Calculations on Cd$_{3}$ZnSeTe$_{3}$ (space group #160) with PBEsol yield a formation energy per atom of -0.42 eV atom⁻¹.